Simulation summary

crystal  space group  functional  result
Y4Rh  I41/amd  DFT-r2SCAN  Drude plasma energy ħΩ_p 1.88 eV; root-mean-square Fermi velocity 2.08 ×10⁵ m/s; interconnect figure of merit ρλ 31.0 ×10⁻¹⁶ Ω m²; ħω_p,min 1.74 eV; ħω_p (max) 1.95 eV; ρλ product along the best axis 28.1 ×10⁻¹⁶ Ω m²
CaGaF6  Fm-3m  DFT-r2SCAN  Drude plasma energy ħΩ_p 1.09 eV; root-mean-square Fermi velocity 0.82 ×10⁵ m/s; interconnect figure of merit ρλ 36.3 ×10⁻¹⁶ Ω m²; charge-current spin polarization P_j -100 %
Ti2Pd3In2  R-3m  DFT-r2SCAN  Drude plasma energy ħΩ_p 2.31 eV; root-mean-square Fermi velocity 2.93 ×10⁵ m/s; interconnect figure of merit ρλ 30.0 ×10⁻¹⁶ Ω m²; ħω_p,min 1.96 eV; ħω_p (max) 2.87 eV; ρλ product along the best axis 20.4 ×10⁻¹⁶ Ω m²
CaLaAu4Zn2  P4/mmm  DFT-r2SCAN  Drude plasma energy ħΩ_p 5.36 eV; root-mean-square Fermi velocity 6.88 ×10⁵ m/s; interconnect figure of merit ρλ 13.2 ×10⁻¹⁶ Ω m²; ħω_p,min 5.33 eV; ħω_p (max) 5.41 eV; ρλ product along the best axis 12.5 ×10⁻¹⁶ Ω m²
ScPd6Zn  P4/mmm  DFT-r2SCAN  Drude plasma energy ħΩ_p 4.62 eV; root-mean-square Fermi velocity 4.02 ×10⁵ m/s; interconnect figure of merit ρλ 11.2 ×10⁻¹⁶ Ω m²; ħω_p,min 4.38 eV; ħω_p (max) 4.74 eV; ρλ product along the best axis 10.7 ×10⁻¹⁶ Ω m²
Sr2PdAl3  R-3m  DFT-r2SCAN  Drude plasma energy ħΩ_p 4.75 eV; root-mean-square Fermi velocity 6.16 ×10⁵ m/s; interconnect figure of merit ρλ 14.4 ×10⁻¹⁶ Ω m²; ħω_p,min 4.43 eV; ħω_p (max) 4.90 eV; ρλ product along the best axis 13.7 ×10⁻¹⁶ Ω m²
Ca2Au3InGe4  P-4m2  DFT-r2SCAN  Drude plasma energy ħΩ_p 4.20 eV; root-mean-square Fermi velocity 7.69 ×10⁵ m/s; interconnect figure of merit ρλ 22.6 ×10⁻¹⁶ Ω m²; ħω_p,min 2.89 eV; ħω_p (max) 4.72 eV; ρλ product along the best axis 18.6 ×10⁻¹⁶ Ω m²
AuSn4  I41/a  DFT-r2SCAN  Drude plasma energy ħΩ_p 6.06 eV; root-mean-square Fermi velocity 8.79 ×10⁵ m/s; interconnect figure of merit ρλ 12.4 ×10⁻¹⁶ Ω m²; ħω_p,min 5.94 eV; ħω_p (max) 6.30 eV; ρλ product along the best axis 11.7 ×10⁻¹⁶ Ω m²
La4RhInGe4  C2/m  DFT-r2SCAN  Drude plasma energy ħΩ_p 1.59 eV; root-mean-square Fermi velocity 2.10 ×10⁵ m/s; interconnect figure of merit ρλ 44.4 ×10⁻¹⁶ Ω m²; ħω_p,min 1.22 eV; ħω_p (max) 1.76 eV; ρλ product along the best axis 37.0 ×10⁻¹⁶ Ω m²
Ba3PdGa2  C2/c  DFT-r2SCAN  Drude plasma energy ħΩ_p 1.86 eV; root-mean-square Fermi velocity 3.12 ×10⁵ m/s; interconnect figure of merit ρλ 47.4 ×10⁻¹⁶ Ω m²; ħω_p,min 1.29 eV; ħω_p (max) 2.64 eV; ρλ product along the best axis 25.3 ×10⁻¹⁶ Ω m²
K2TlNi3F12  R-3m  r2SCAN+U  Drude plasma energy ħΩ_p 0.33 eV; root-mean-square Fermi velocity 2.05 ×10⁵ m/s; interconnect figure of merit ρλ 948 ×10⁻¹⁶ Ω m²; ħω_p,min 0.05 eV; ħω_p (max) 0.41 eV; ρλ product along the best axis 640 ×10⁻¹⁶ Ω m²
TaNiRhZn  F-43m  DFT-r2SCAN  Drude plasma energy ħΩ_p 0.93 eV; root-mean-square Fermi velocity 1.64 ×10⁵ m/s; interconnect figure of merit ρλ 109 ×10⁻¹⁶ Ω m²
RhCu14Zn  Amm2  DFT-r2SCAN  Drude plasma energy ħΩ_p 5.09 eV; root-mean-square Fermi velocity 5.78 ×10⁵ m/s; interconnect figure of merit ρλ 11.9 ×10⁻¹⁶ Ω m²; ħω_p,min 4.36 eV; ħω_p (max) 5.95 eV; ρλ product along the best axis 9.02 ×10⁻¹⁶ Ω m²
YMg4Zn2  Cmmm  DFT-r2SCAN  Drude plasma energy ħΩ_p 5.29 eV; root-mean-square Fermi velocity 7.39 ×10⁵ m/s; interconnect figure of merit ρλ 14.0 ×10⁻¹⁶ Ω m²; ħω_p,min 4.68 eV; ħω_p (max) 5.97 eV; ρλ product along the best axis 11.8 ×10⁻¹⁶ Ω m²
Nb6VPd  I4/mmm  DFT-r2SCAN  Drude plasma energy ħΩ_p 3.89 eV; root-mean-square Fermi velocity 3.39 ×10⁵ m/s; interconnect figure of merit ρλ 12.1 ×10⁻¹⁶ Ω m²; ħω_p,min 3.08 eV; ħω_p (max) 4.23 eV; ρλ product along the best axis 10.3 ×10⁻¹⁶ Ω m²
Ba2Ga3Ge  Fmmm  DFT-r2SCAN  Drude plasma energy ħΩ_p 1.58 eV; root-mean-square Fermi velocity 2.97 ×10⁵ m/s; interconnect figure of merit ρλ 63.7 ×10⁻¹⁶ Ω m²; ħω_p,min 1.18 eV; ħω_p (max) 1.80 eV; ρλ product along the best axis 52.5 ×10⁻¹⁶ Ω m²